Within DFT (r2SCAN), Hf4Sb2H (space group I4/mmm) is found to have a magnetic moment of 0.00 μB per atom.

Cu2TiGa (space group Fm-3m) was studied in r²SCANh, where its magnetic moment equals 0.00 μB per atom.